Simulation summary

According to r2SCAN + transition-state theory, interstitial H in a-InGaZnO₄ at a reduced density of 4.75 g/cm³ (mean over samples) (remark: a learned potential made the glass; the activation energy is too high, to judge by measurements) has an effective activation energy of defect diffusion, charge state +1, 100 to 400 °C of 1.44 eV.
At the HSE06 (relaxed in HSE06) + transition-state theory with r2SCAN prefactors level, interstitial H in amorphous In-Zn oxide (In:Zn = 2:1) (168-atom sample no. 6) (remark: a learned potential made the glass; the activation energy is too high, to judge by measurements; the highest saddle's energy is only estimated) shows an effective activation energy of defect diffusion, charge state +1, 100 to 400 °C of 0.99 eV and a log10 of the diffusion pre-exponential factor D_0 in cm²/s, charge state +1, 100 to 400 °C of -2.0.